Simulation summary

compound & symmetry & theory & result \\
\hline
cubic Ra$_{3}$PbO & #221 & r2SCAN+rVV10 & average volume per atom 35.8 Å^3/atom \\
tetragonal Li$_{3}$NbS$_{4}$ & #121 & r²SCAN & r2SCAN-calculated ε$_{inf}$ 4.26 \\